Q: What does scalar-relativistic r²SCAN give for a neutral Kr atom interacting with a neutral Xe atom in vacuum (lowest potential curve found, separated-atom asymptote set to zero) (remark: this method missed its lab check on noble gases' repulsion below 80 eV)?
A: The interaction energy (0.7 Å apart) is 982.4 eV, the interaction energy (0.8 Å apart) is 601.9 eV, the interaction energy (0.9 Å apart) is 385.2 eV, the interaction energy (1 Å apart) is 258.6 eV, the interaction energy (1.1 Å apart) is 179.9 eV and the interaction energy (1.2 Å apart) is 127.8 eV.

Task: estimate the scalar-relativistic Hartree-Fock result for a neutral Be atom interacting with a neutral Ne atom in vacuum (lowest potential curve found, separated-atom asymptote set to zero) (remark: not checked against measurements).
Answer: interaction energy (2 Å apart) 0.822 eV, interaction energy (2.2 Å apart) 0.554 eV, interaction energy (2.4 Å apart) 0.360 eV, interaction energy (2.6 Å apart) 0.227 eV, interaction energy (2.8 Å apart) 0.140 eV and interaction energy (3 Å apart) 0.086 eV